the gas-phase reaction La(OSiMe3)3 → La(OSiMe3)2 + OSiMe3 | PBE0-D3(BJ) | d_reactant(La-O), leaving ligand 2.152 angstrom | total Mayer-Wiberg bond order to the leaving ligand 0.97 | relaxed force constant (1/compliance constant) of the scissile bond 215 N/m | Q_Bader(L), L = leaving ligand, reactant geometry -0.72 e | non-ZPE-corrected dissociation energy to fragments in their unrelaxed geometries 535 kJ mol⁻¹